Simulation summary

Task: estimate the HSE12s result for ClRe$_3$S$_{11}$Ta$_3$ in P-1, triclinic (far pair) (remark: doubtful: it includes the strain energy of another functional's geometry).
Answer: pair binding energy (negative = bound) 0.196 eV

Q: What does AM05 give for a (11-20)-oriented surface of CHfNZr in P3m1, trigonal (8.0 Å film)?
A: The density of states within about 0.2 eV of the Fermi energy is 0.378 states/eV per atom.

Task: estimate the DFT-PBEsol result for As on the C site (site 1 of 4) in C$_4$Ge$_2$Si$_5$Sn in Pmm2, orthorhombic (1 in 16).
Answer: ΔE$_{sub}$ 0.59 eV

Q: What does BEEF-vdW give for CdGd$_3$Pd$_3$Sn$_2$ in Amm2, orthorhombic (remark: doubtful: it includes the strain energy of another functional's geometry)?
A: The ΔE$_f$ is -0.77 eV/atom.

Q: What does DFT-r2SCAN give for Cd on the Sc site in NiAs-type ScTe in P6$_3$/mmc, hexagonal (1 in 24)?
A: The a-axis length is 4.202 Å, the c-axis length is 6.793 Å, the mean distance between the dopant and its 6 nearest neighbours is 3.051 Å and the atomic volume change ΔΩ/Ω$_0$ is 1.033 %.

Task: estimate the DFT-HSE06 result for In8Se in I4/mmm.
Answer: computed E$_{gap}$ 0.00 eV

Q: What does r²SCAN+rVV10 give for a freestanding sheet of SeTe$_3$W$_2$ in P2/m, monoclinic (2 layers)?
A: The EA is 3.59 eV.

Task: estimate the DFT-r2SCAN result for a neutral Ta interstitial in VTaCSi in P-3m1 (32-atom cell, from the pure elements).
Answer: E$_f$ 2.78 eV

Task: estimate the LAK result for Be on the Si site (site 1 of 5) in CSi in P3m1, trigonal (20% Be).
Answer: reflectivity at 589 nm 29.73 %, index of refraction n for 589 nm light 1.329, optical constant k at λ = 589 nm 1.463, index of refraction n for 193 nm light 3.249 and optical constant k at λ = 193 nm 0.626

Task: estimate the TPSSh result for Pd$_2$S$_4$U in C2/c, monoclinic.
Answer: highest spin moment of any atom 2.009 μB

Q: What does MACE-MPA-0 (machine-learned potential) give for LaSi$_2$Y in Amm2, orthorhombic?
A: The shear modulus (VRH average) is 46.61 GPa, the polycrystalline Young's modulus (Hill) is 114.2 GPa, the highest zone-center phonon frequency of the computed cell is 312.6 cm^-1, the formation energy referenced to the Cmcm phases of LaSi and YSi is 36.64 meV per atom, the VRH Poisson's ratio is 0.225 and the polycrystalline longitudinal elastic wave velocity v$_l$ is 5.149 km s⁻¹.

Q: What does HISS give for GdO$_4$Sb in P2/c, monoclinic?
A: The computed E$_{gap}$ is 5.48 eV.

Q: What does DFT-PBEsol give for the (001) surface of ScFe4P2 in P42/mnm (5.3 Å film)?
A: The surface energy σ is 2.76 J/m².

Q: What does DFT-HSE06 give for Mo on the Zn site in Ga$_2$O$_4$Zn in I4$_1$/amd, tetragonal (1 in 4) (remark: doubtful: the moment doesn't fit the electron count, so bands are partly filled on this k-mesh)?
A: The computed widest DOS gap near the Fermi level E$_F$ is 2.365 eV, the computed electronic gap between occupied and empty levels is 0.000 eV, the total spin magnetic moment of the cell is 3.75 μB and the highest spin moment of any atom is 2.968 μB.

Task: estimate the DFT-r2SCAN result for a neutral Ge-on-Ru antisite defect (site 3 of 3) in GeRu$_5$Sc$_6$ in Immm, orthorhombic (24-atom cell).
Answer: density of states within about 0.4 eV of the Fermi energy 0.390 states/eV per atom

Q: What does DFT (LDA) give for ZnHg2BiI3 in Pm (remark: doubtful: it includes the strain energy of another functional's geometry)?
A: The formation energy referenced to the Pm phases of Hg$_3$BiI$_3$ and Zn$_3$BiI$_3$ is 18.78 meV per atom.

Q: What does HISS+SOC give for Zr2Pd2AlSb in I-42d?
A: The computed minimum direct band gap is 0.770 eV and the orientationally averaged effective hole mass (harmonic average) is 0.638 mₑ.

Task: estimate the DFT-r2SCAN result for AgBa$_2$LiP$_2$ in P-6m2, hexagonal.
Answer: ΔE$_f$ -1.00 eV/atom

Q: What does DFT (LDA) give for Cd$_2$O$_4$Ti in P4$_3$22, tetragonal (remark: doubtful: it includes the strain energy of another functional's geometry)?
A: The ΔE$_f$ is -2.15 eV/atom.

Task: estimate the DFT-r2SCAN result for a (110)-oriented surface of AsGaInSb in P4mm, tetragonal (16.1 Å film).
Answer: work function φ 4.33 eV

Task: estimate the DFT-r2SCAN result for Ge on the Cu site in stannite-type Cu$_2$SiTe$_4$Zn (1 in 10) (remark: doubtful).
Answer: ΔE$_{sub}$ 2.20 eV

Q: What does r²SCAN+rVV10 give for the (110) surface of Zr3CAs in Cmcm (13.3 Å film)?
A: The work function φ is 3.53 eV.

Q: What does HSE12 give for a (110)-oriented surface of BaCd$_2$ in Imma, orthorhombic (8.8 Å film) (remark: doubtful: it includes the strain energy of another functional's geometry)?
A: The surface energy σ is 0.59 J/m².

Task: estimate the PET-OMat-S (machine-learned potential) result for Ag on the Hg site in HgS$_2$SeZn$_2$ in P3m1, trigonal (1 in 4).
Answer: ΔE$_{sub}$ 0.43 eV

Task: estimate the DFT-r2SCAN result for Ge on the As site (site 5 of 8) in Al$_4$As$_8$Ga$_3$In in Cm, monoclinic (1 in 24).
Answer: a-axis length 7.003 Å, lattice parameter b 4.044 Å, c-axis length 26.67 Å, mean distance between the dopant and its 4 nearest neighbours 2.443 Å and atomic volume change ΔΩ/Ω$_0$ 0.123 %

Q: What does rVV10 give for a (100)-oriented surface of IrRh$_2$Zn in I-4m2, tetragonal (5.7 Å film)?
A: The density of states within about 0.2 eV of the Fermi energy is 1.185 states/eV per atom.

Q: What does DFT-PBEsol give for a (110)-oriented surface of α-MnO$_2$ (13.7 Å film) (remark: not the ground state)?
A: The highest spin moment of any atom is 2.594 μB.

Q: What does DFT-PBEsol give for a (10-10)-oriented surface of Ag$_5$Cu$_4$ in P-3m1, trigonal (9.6 Å film)?
A: The computed E$_{gap}$ is 0.00 eV.

Task: estimate the DFT-PBEsol result for N on the B site in τ-Al$_3$B$_6$Co$_{20}$ (1 in 6).
Answer: density of states within about 0.4 eV of the Fermi energy 1.081 states/eV per atom, spin polarisation of the electronic states near the Fermi level -39.31 %, total spin magnetic moment of the cell 16.48 μB and highest spin moment of any atom 1.194 μB

Task: estimate the MACE-MPA-0 (machine-learned potential) result for Se$_4$SiY$_5$ in I4/m, tetragonal (remark: without LO-TO splitting).
Answer: highest phonon wavenumber at q = 0 (without LO–TO splitting) 308 cm^-1

Task: estimate the DFT-r2SCAN result for Ta on the Cr site in AuCrSe$_4$ in P2/m, monoclinic (1 in 4) (remark: doubtful: the moment doesn't fit the electron count, so bands are partly filled on this k-mesh).
Answer: total spin magnetic moment of the cell 2.684 μB and highest spin moment of any atom 2.980 μB

Q: What does DFT-r2SCAN give for the (100) surface of Sc5Bi4Se in I4/mmm (8.3 Å film)?
A: The surface energy σ is 0.91 J/m².